compound	symmetry	system	method	remark	result
low-density amorphous structure of InGaZnO4 at 5.24 grams per cubic centimetre	-	Zn atom (neighbours O at 1.94, 2.05 and 2.09 Å; H at 1.54 Å; nearest metal Ga at 2.70 Å; 1.54 Å from the defect) at an O vacancy holding one H (charge -1; as H on metal; the missing O was bonded to 2 In and 2 Zn; nearest metals In at 1.7 Å, Zn at 1.8 Å, In at 2.1 Å, Zn at 2.3 Å and Ga at 3.4 Å)	r²SCAN ΔSCF	not checked against measurements; a learned potential made the glass; it may ionize in a larger cell; metals trap two of the electrons, and in HSE06 such forms are almost never as stable as charge +1; without the cell's charged background, about 0.2 eV higher per unit of positive charge	ΔBE(Zn 2p) relative to the Zn mean in the defect-free film -0.53 eV
gas-phase dissociative ionization e⁻ + HfCp2Me → HfCp2 + CH3⁺ + 2 e⁻	-	-	ωB97M-V//ωB97X-D3(BJ)	not checked against measurements; a ground state's spin is unsure	thermodynamic energy threshold E_thr at 0 K 13.04 eV
vacant O site in amorphous In–Ga oxide (In:Ga = 3:1)	-	averaged over 7 sites with 3 In and 1 Ga around the O site	HSE06	a learned potential made the glass; probably too shallow; leaves out levels buried in the valence band; some of its traps are shallow in r2SCAN, and may ionise in a larger cell	occupied defect-state KS energy minus CBM energy, charge 0 -0.88 eV
gaseous GeF3(NH2)	-	name: aminotrifluorogermane	r²SCAN-D4//ωB97X-D3(BJ)	not checked against measurements	vertical ionization energy 11.45 eV; adiabatic ionization potential 10.56 eV; adiabatic electron affinity 0.87 eV; anion vertical electron detachment energy (VEDE) 3.11 eV
amorphous SiOC (9 at.% C, no H, modeled as Si42C10O64)	-	reaction Si-C + H2O → Si-OH + H-C of one molecule with one Si-C bond, one site selected for low TS energy, d(Si–C) = 2.05 Å, attacked Si with 2 O and 2 C neighbors, leaving C with 4 Si, ∠Si–C–Si = 100°, 101°, 113° from the attacked bond	r²SCAN+rVV10	barely checked against measurements; the glass is a bond-switching model; probably about 0.2 eV too low, to judge by coupled cluster on molecules	ΔE‡ (relative to the separated gas molecule and glass) 0.30 eV; E_act with respect to the molecule's most favorable state next to the bond 0.74 eV
an isolated pair of neutral Fe and Ag atoms	-	lowest electronic state found, head-on collision, by centre-of-mass energy	scalar-relativistic PBE0	not checked against measurements	distance of closest approach at 1 eV 1.953 Å; distance of closest approach at 3 eV 1.808 Å; distance of closest approach at 10 eV 1.581 Å; distance of closest approach at 30 eV 1.337 Å; distance of closest approach at 100 eV 1.058 Å; distance of closest approach at 300 eV 0.820 Å
graphite(0001)	-	one impact of a neutral 30 eV Ar atom, incident along the normal, on a line that passes 0.70 Å from C at the top and 0.72 Å from C at the top, slab at 0 K, at the moment of the greatest force on the projectile	PBEsol on r²SCAN geometries	not checked against measurements; one trajectory, not a mean	system potential energy measured from that of the unperturbed target and the free projectile 14.31 eV
wurtzite GaN	P63mc	interstitial Rh, net spin 1 μB at charge 0 and 0 μB at charge -1, in a metastable form at charge 0	HSE06 + one-dimensional multiphonon theory	other routes probably dominate; such values missed their lab check badly, and real capture can be far faster	direct NMP electron capture cross section, 300 K, charge state 0 9e-18 cm²; direct NMP electron capture cross section, 150 K, charge state 0 1.3e-17 cm²; direct NMP electron capture cross section, 450 K, charge state 0 7.2e-18 cm²; electron trapping coefficient at 300 K via direct multiphonon emission, trap charge state 0 prior to capture 2.3e-10 cm³/s; thermal activation energy of σn near 300 K, electron capture at q = 0 -0.01 eV